ordered Cd0.8Mg0.2S0.6Te0.4 (space group R3m) | DFT-PBEsol | volume 27.8 Å³ per atom
MnFe2Si3 (space group Cmmm) | PET-OMat-S (machine-learned potential) | lowest optical phonon at the zone centre (negative if imaginary) 177.7 cm⁻¹
TiTa2Mn (space group P4/mmm) | HISS+SOC | density of states within about 0.2 eV of the Fermi level 0.580 states/eV per atom | mean Fermi velocity 4.686 10⁵ m/s
CsYSTe (space group R3m) | DFT-PBEsol | mean electron mass 0.46 electron masses
Li2YScSe3S (space group Pm) | DFT-r2SCAN | mean electronic relative permittivity 6.345 | long-wavelength refractive index (mean over directions) 2.519
ScSb3Se4S2 (space group Pm) | rVV10 | energy of formation -0.68 eV per atom
Ti2WC2Si (space group P3m1) | PET-MAD-S 1.6 (machine-learned potential) (remark: without LO-TO splitting) | top optical phonon 644 cm⁻¹
RbAgGaF6 (space group C2) | DFT-r2SCAN | lattice constant a 5.730 Å | lattice constant b 9.403 Å | lattice constant c 5.915 Å | density 3.931 g/cm³ | mean distance to the nearest neighbour 2.020 Å | β of the conventional cell 91.79 °